Computed values

When ThCr2Si2-type ScCo2Si2 (geometry optimized at the r²SCAN level) is calculated with HSE06 + Boltzmann transport with a constant mean free path (remark: the same calculation in r2SCAN missed its lab check; a component's sign depends on the scattering that is assumed), the ordinary low-field Hall coefficient R_H for B ∥ a at 295 K (negative for electrons) is 3.37 ×10⁻¹⁰ m³/C, the ordinary Hall resistivity per unit field ρ_H/B at 295 K for weak B along c (negative for electron-like conduction) is 0.336 ×10⁻¹⁰ m³/C and the direction-averaged initial slope dρ_H/dB of the ordinary Hall resistivity at 295 K (negative if electron-like) is 2.36 ×10⁻¹⁰ m³/C.

We ran LAK + Boltzmann transport with a constant relaxation time on Pt5CdAs in P4/mmm (geometry optimized at the r²SCAN level) (remark: the same calculation in r2SCAN missed its lab check on Hall coefficients for a constant mean free path) and found that its ordinary low-field Hall coefficient R_H for B ∥ a at 295 K (negative for electrons) is 2.79 ×10⁻¹⁰ m³/C, its ordinary Hall resistivity per unit field ρ_H/B at 295 K for weak B along c (negative for electron-like conduction) is 1.41 ×10⁻¹⁰ m³/C and its direction-averaged initial slope dρ_H/dB of the ordinary Hall resistivity at 295 K (negative if electron-like) is 2.33 ×10⁻¹⁰ m³/C.